r2SCAN meta-GGA gives an extra Ta atom in amorphous TaN (relaxed from the largest voids, mean over sites) (remark: not checked against measurements; a learned potential made the glass; an estimate, as the glass settled further at some sites) a solution energy (against bulk Ta) of 0.42 eV.

RPBE on r²SCAN geometries gives a Ge interstitial (Ge_i) in Ta4N5 (I4/m) (remark: not checked against measurements) a solution energy (against bulk Ge) of 4.96 eV.

optB86b-vdW on r²SCAN geometries gives a Cr-for-Al substitution (Cr_Al) in rhodium aluminide (Pm-3m) (remark: not checked against measurements) a solution energy (against bulk Cr and bulk Al) of 2.09 eV.

DD-PBE0 on r²SCAN geometries predicts that a single Ga interstitial in amorphous SiOₓ, x = 1.75 (q = 0, ensemble mean over amorphous models, lowest-energy site in each) (remark: not checked against measurements; the glass is a bond-switching model) has a solution energy (against a free Ga atom) of -0.26 eV.

RPBE on r²SCAN geometries predicts that Ga on N's site in ZrN (Fm-3m) (remark: not checked against measurements) has a solution energy (against bulk Ga and N2) of 5.90 eV.

PBEsol on r²SCAN geometries predicts that a Hf-for-Zr substitution (Hf_Zr) in zirconium(IV) carbide (Fm-3m) (chemical potentials bounded by the elemental phases or spontaneous vacancy formation, competing compounds not considered) (remark: not checked against measurements) has a solution energy (Zr-rich, Hf from bulk Hf) of -1.02 eV and a solution energy (C-rich, Hf from bulk Hf) of -1.99 eV.

RPBE on r²SCAN geometries gives a Pd-for-Ta substitution (Pd_Ta) in ditantalum carbide (P-3m1) (remark: not checked against measurements) a solution energy (against bulk Pd and bulk Ta) of 2.53 eV.

r2SCAN meta-GGA predicts that a S interstitial (S_i) in ruthenia (P42/mnm) (energetically preferred site: S bonded to 3 O, host Ru pushed off lattice sites, S from H2S, H2 released) (remark: not checked against measurements; run without spin, though r2SCAN would give the crystal moments) has a solution energy (without zero-point energy) of 3.64 eV and a solution energy (with zero-point energy) of 3.63 eV.

PBEsol on r²SCAN geometries gives Sc on Os's site in OsAl (Pm-3m) (rich limits set by the pure elements or spontaneous vacancies, ignoring other compounds) (remark: not checked against measurements) a solution energy (Os-rich, Sc from bulk Sc) of 0.08 eV and a solution energy (Al-rich, Sc from bulk Sc) of -0.63 eV.

r2SCAN meta-GGA predicts that a Re-for-Rh substitution (Re_Rh) in rhodium monosilicide (Pnma) (remark: not checked against measurements) has a solution energy (against bulk Re and bulk Rh) of 1.64 eV.

RPBE on rescaled r²SCAN geometries gives interstitial F in Ta4N3 (I4/mmm) (most stable site, F taken from HF with release of H2) (remark: not checked against measurements) a solution energy (without zero-point energy) of 3.22 eV and a solution energy (with zero-point energy from r2SCAN) of 3.17 eV.

optB86b-vdW on r²SCAN geometries predicts that Y on Mo's site in Mo3Si (Pm-3n) (remark: not checked against measurements) has a solution energy (against bulk Y and bulk Mo) of 1.48 eV.

PBEsol on r²SCAN geometries gives a Hf-for-Al substitution (Hf_Al) in Ni2Al3 (P-3m1) (energetically preferred site among the inequivalent ones) (remark: not checked against measurements) a solution energy (against bulk Hf and bulk Al) of 1.00 eV.

r2SCAN meta-GGA predicts that B trapped at a vacancy of Si in CoSi2 (Fm-3m) (B next to 4 Co and 3 Si, including the vacancy's formation, B taken from α-rhombohedral B, removed Si referred to the pure element) (remark: not checked against measurements) has a solution energy (without zero-point energy) of 1.81 eV.

PBEsol on r²SCAN geometries predicts that an Mo atom dissolved interstitially in amorphous MgSiO3 (+4 charge state, Fermi level at the middle of the gap, averaged over supercells using the most stable site in each) (remark: not checked against measurements; a learned potential made the glass) has a solution energy (against bulk Mo) of 4.66 eV and a solution energy (against a free Mo atom) of -2.46 eV.

optB86b-vdW on r²SCAN geometries gives a Pd-for-Si substitution (Pd_Si) in iridium monosilicide (Pnma) (remark: not checked against measurements) a solution energy (against bulk Pd and bulk Si) of 2.87 eV.

r2SCAN meta-GGA gives interstitial W in a-SiCN:H with 21 at.% H (+2 charge state, Fermi level at the middle of the gap, averaged over supercells using the most stable site in each) (remark: not checked against measurements; the glass is a bond-switching model; the guest binds to a flaw of the glass in some cells; the glass settled further in some cells) a solution energy (against bulk W) of 3.15 eV and a solution energy (against a free W atom) of -4.77 eV.

HSE06 on r²SCAN geometries gives an extra Ir atom in amorphous MgSiO3 (charge +3, Fermi level at mid-gap, mean over cells' lowest sites) (remark: not checked against measurements; a learned potential made the glass) a solution energy (against a free Ir atom) of -1.37 eV.

PBEsol on r²SCAN geometries gives a substitutional vanadium impurity in wolfram (Pm-3n) (energetically preferred site among the inequivalent ones) (remark: not checked against measurements) a solution energy (against bulk V) of -0.21 eV.

RPBE on rescaled r²SCAN geometries gives an Ar interstitial (Ar_i) in elemental tantalum (Im-3m) (Ar dissolved from Ar gas into its most stable position, adjacent to 6 Ta) (remark: not checked against measurements) a solution energy (without zero-point energy) of 9.16 eV and a solution energy (with zero-point energy from r2SCAN) of 9.21 eV.

r2SCAN meta-GGA gives a Zn-for-N substitution (Zn_N) in niobium(III) nitride (P-6m2) (chemical potentials bounded by the elemental phases or spontaneous vacancy formation, competing compounds not considered) (remark: not checked against measurements) a solution energy (Nb-rich, Zn from bulk Zn) of 6.15 eV and a solution energy (N-rich, Zn from bulk Zn) of 8.81 eV.

PBEsol on rescaled r²SCAN geometries gives one C atom captured by the V monovacancy in vanadium disilicide (P6222) (C neighbors: 4 Si + 1 V, incl. vacancy formation energy, μ(C) = μ(diamond), μ(V) = μ(elemental V)) (remark: not checked against measurements) a solution energy (without zero-point energy) of 5.20 eV.

r2SCAN meta-GGA gives a Ge interstitial (Ge_i) in niobium subnitride (P-31m) (remark: not checked against measurements; a lower, disordered structure isn't counted; it pushes an atom of N off its site) a solution energy (against bulk Ge) of 4.06 eV.

r2SCAN meta-GGA predicts that an interstitial Ag atom in OSG (SiCOH) with two methyl groups per three Si atoms (-1 charge state, Fermi level at the middle of the gap, averaged over supercells using the most stable site in each) (remark: not checked against measurements; the glass is a bond-switching model) has a solution energy (against bulk Ag) of 4.03 eV and a solution energy (against a free Ag atom) of 1.16 eV.